At the SevenNet-l3i5 (machine-learned potential) level, In3Ni4Y2 [P-3m1, No. 164] shows a formation energy of -0.33 eV atom⁻¹.
At the DFT (r2SCAN) level, AlNaSiTe4 [I-4, No. 82] shows a formation energy of -0.51 eV atom⁻¹.